DFT results

Formula	Symmetry	Method	Result
CdAsO2F	#11	r2SCAN	n(Cd 4d) per atom summed over filled states 9.9; Cd 4d-band center vs. VBM (occupied states) -7.00 eV; n(As 4s) per atom summed over filled states 1.4; As 4s-band center vs. VBM (occupied states) -7.39 eV; n(As 4p) per atom summed over filled states 1.7; As 4p-band center vs. VBM (occupied states) -3.97 eV
PtCo2Fe	#119	r2SCAN	n(Fe 3d) per atom summed over filled states 6.6; band center ε_3d − EF of occupied Fe states -3.16 eV; n(Co 3d) per atom summed over filled states 7.7; band center ε_3d − EF of occupied Co states -2.60 eV; n(Pt 5d) per atom summed over filled states 9.1; band center ε_5d − EF of occupied Pt states -4.04 eV